{"compound": "Li5NI2", "space_group": "Immm", "system": "on the lattice of Li5NBr2", "method": "DFT-HSE06", "me* [m₀]": 0.39}
{"compound": "Ba2Ni3PtP8", "space_group": "P-4m2", "method": "DFT-r2SCAN", "mass per unit volume [g/cm^3]": 5.872, "mean NN distance [Å]": 2.372, "a-axis length [Å]": 6.578, "unit-cell edge length c [Å]": 5.841, "⟨d⟩ from the Pt site to its 4 NNs [Å]": 2.340}
{"compound": "TiNb2Si3Ge3", "space_group": "C2", "method": "DFT-r2SCAN", "a-axis length [Å]": 4.853, "b-axis length [Å]": 8.433, "unit-cell edge length c [Å]": 6.680, "mass per unit volume [g/cm^3]": 6.509, "mean NN distance [Å]": 2.612, "interaxial angle β in the conventional cell [deg]": 90.14}
{"compound": "SrCu2F6", "space_group": "C2/m", "method": "SevenNet-0 (machine-learned potential)", "remark": "without LO-TO splitting", "ω_max(Γ) [cm-1]": 461}